Calculated properties

[r2SCAN] Be2TeSe (space group I-42d): shear modulus = 49.0 GPa, Young's modulus = 119 GPa, Poisson ratio = 0.21, density = 4.71 g/cm³, hydrostatic bulk modulus = 68.4 GPa, universal anisotropy index = 0.34
[r2SCAN+rVV10] Ca4CdTe5 (space group R-3m): mean Bader charge (Ca) = 1.47 e, mean Bader charge (Cd) = 0.77 e, mean Bader charge (Te) = -1.33 e
[r2SCAN] PdPb2 (space group I4/mcm): electrons per atom (filled shells, Pd 4d) = 9.4, band centre from the Fermi level (filled shells, Pd 4d) = -2.95 eV, electrons per atom (filled shells, Pb 6s) = 1.7, band centre from the Fermi level (filled shells, Pb 6s) = -8.23 eV, electrons per atom (filled shells, Pb 6p) = 2.2, band centre from the Fermi level (filled shells, Pb 6p) = -2.99 eV
[r2SCAN] LiMnRuO6 (space group C2), Ru-99 Mossbauer data: isomer shift against Ru metal (Ru) = 0.45 mm/s, quadrupole coupling (Ru) = 0.62 mm/s, field gradient Vzz (Ru) = 8.05 ×10²¹ V/m², field gradient's asymmetry (Ru) = 0.92
[r2SCAN] Zr2PdAu (space group P4/mmm): nearest neighbours (Zr–Au) = 2.95 Å, nearest neighbours (Zr–Pd) = 2.95 Å
[r2SCAN] Ba2Ir2Ga2B (space group C2/m): elastic constant (C44) = 27.0 GPa, elastic constant (C55) = 21.3 GPa, elastic constant (C66) = 20.8 GPa, elastic constant (C15) = -8.8 GPa, elastic constant (C25) = 0.0 GPa, elastic constant (C35) = -12.1 GPa
[r2SCAN] Zr3Ni2Zn9 (space group Immm): theoretical band gap = 0.00 eV
[r2SCAN] La2Sc4Ge3O2 (space group I4/mmm): electrons per atom (filled shells, La 5d) = 2.0, band centre from the Fermi level (filled shells, La 5d) = -2.04 eV, electrons per atom (filled shells, La 4f) = 0.2, band centre from the Fermi level (filled shells, La 4f) = -1.63 eV, electrons per atom (filled shells, Sc 3d) = 1.6, band centre from the Fermi level (filled shells, Sc 3d) = -2.89 eV
[r2SCAN+rVV10] La2Se2S (space group Ibam): distance to the next valence band = 0.42 eV
[r2SCAN] Ca2ScIrO6 (space group C2/m): theoretical band gap with spin-orbit coupling = 0.00 eV
[r2SCAN] Sc3TaMn8 (space group P1): nearest neighbours (Mn–Mn) = 2.50 Å, nearest neighbours (Ta–Mn) = 2.88 Å, nearest neighbours (Sc–Mn) = 2.90 Å
[r2SCAN] Ba2AgAl4Si3 (space group P-4m2): colour CIELAB (L*) = 78, colour CIELAB (a*) = -1, colour CIELAB (b*) = 0.00, colour CIELAB (C*) = 1